Hf0.5Zr0.5O2:Gd (Pca2₁, 6.25% cation-site substitution, 1.56% of O sites vacant for charge balance), coherent with the (111) plane of the polar phase at -2% biaxial strain, in its own most stable orientation, one SQS supercell (Hf15Zr15Gd2O63); HSE06 on r²SCAN+rVV10 geometries (remark: not checked against measurements; 4f levels left out); theoretical band gap (counting any defect levels) 4.8 eV
Y-doped layered hexagonal Al0.75Sc0.25N (8.33% of cation sites, layers held flat), lattice-matched in plane to wurtzite (0001), biaxially strained by +2%, one SQS supercell (Al32Sc12Y4N48); r²SCAN+rVV10 (remark: the same calculation in HSE06 missed its lab check); theoretical band gap (counting any defect levels) 1.8 eV
monoclinic (P21/c) ZrO2 with Sn on 6.25% of the cation sites and uncompensated vacancies on 3.12% of the O sites, stress-free, one quasi-random Zr30Sn2O62 cell; r²SCAN+rVV10 (remark: not checked against measurements); theoretical band gap (counting any defect levels) 2.8 eV
w-GaN:Lu with Lu at 8.33% of cation sites, 0% biaxially strained (0001) film, disorder represented by a single Ga44Lu4N48 SQS, concerted polarization flip through the flat-layered hexagonal structure; HSE06 on r²SCAN+rVV10 geometries; theoretical band gap (at the transition state) 3.1 eV
polar orthorhombic ZrO2 (space group Pca2_1) with 12.5% of the cations replaced by Sc and 6.25% of the anions replaced by F, zero external stress, single Zr28Sc4O60F4 SQS cell, concerted ferroelectric switching via tetragonal geometry; HSE06 on r²SCAN+rVV10 geometries; theoretical band gap (at the transition state) 5.7 eV
non-polar orthorhombic (Pbcn) HfO2 with Al on 12.5% of the cation sites and compensating vacancies on 3.12% of the O sites, with the dopants filling adjacent cation planes in turn, normal to the polar phase's b axis, variable-cell relaxation to zero stress, Hf28Al4O62 supercell; HSE06 on r²SCAN+rVV10 geometries (remark: not checked against measurements); theoretical band gap (counting any defect levels) 5.7 eV
Sn:HfO2, tetragonal P42/nmc, 3.12% cation-site substitution with 1.56% O-site vacancies that are not charge-compensated, zero external stress, random alloy modelled by one Hf31SnO63 SQS; HSE06 on r²SCAN+rVV10 geometries (remark: not checked against measurements); theoretical band gap (counting any defect levels) 4.4 eV
perovskite BaZrO3, (001) film at -1% biaxial strain, space group I4/mcm; DD-PBE0 on r²SCAN+rVV10 geometries (remark: not checked against measurements); theoretical band gap 5.1 eV
HfO2:Al (Pca2₁, 6.25% cation-site substitution, 1.56% of O sites vacant for charge balance), (111) thin film under -1% biaxial strain, one quasirandom Hf30Al2O63 supercell; HSE06 on r²SCAN+rVV10 geometries (remark: not checked against measurements); theoretical band gap (counting any defect levels) 5.5 eV
NaCl-type MgO with 1 Be substituted for Mg per 16 formula units, epitaxial (111) film fully strained on VN, monoclinic Cm phase; HSE06 on r²SCAN+rVV10 geometries (remark: not checked against measurements); theoretical band gap 6.7 eV
Nd-doped antipolar orthorhombic Pbca ZrO2 with 6.25% Nd on the cation sites and 1.56% charge-compensating O vacancies on the O sites, zero external stress, random alloy modelled by one Zr30Nd2O63 SQS; HSE06 on r²SCAN+rVV10 geometries (remark: not checked against measurements; 4f levels left out); theoretical band gap (counting any defect levels) 4.9 eV
La-doped, O-deficient tetragonal HfO2 (P42/nmc) with La on 6.25% of cation sites and compensating vacancies on 1.56% of O sites, coherent with the (111) plane of the polar phase at -1% biaxial strain, in its own most stable orientation, one SQS supercell (Hf30La2O63); r²SCAN (remark: not checked against measurements; the tetragonal cell is distorted, and is tetragonal only on average); theoretical band gap (counting any defect levels) 4.7 eV
polar Pca2₁ phase of ZrO2 with 3.12 cat.% Gd and 3.12 cat.% Ta, zero external stress, single Zr30GdTaO64 SQS cell, concerted ferroelectric switching via tetragonal geometry; HSE06 on r²SCAN+rVV10 geometries (remark: 4f levels left out); theoretical band gap (at the transition state) 5.5 eV
lanthanum-doped zinc blende Al0.83Sc0.17N, 8.33 at.% on the cation sublattice, zero external stress, random alloy modelled by one Al36Sc8La4N48 SQS; DFT-LDA (remark: the same calculation in HSE06 missed its lab check); theoretical band gap (counting any defect levels) 2.5 eV
HfO2 (Pca2₁) doped with Sn at 3.12% of the cation sublattice, zero external stress, random alloy modelled by one Hf31SnO64 SQS; GGA-PBEsol (remark: not checked against measurements); theoretical band gap (counting any defect levels) 3.8 eV
cation-deficient wurtzite Al0.75Sc0.25N with 2.08% of cation sites vacant to compensate Hf on 6.25% of cation sites, (0001) thin film under -2% biaxial strain, one quasirandom Al32Sc12Hf3N48 supercell; r²SCAN (remark: the same calculation in HSE06 missed its lab check); theoretical band gap (counting any defect levels) 2.8 eV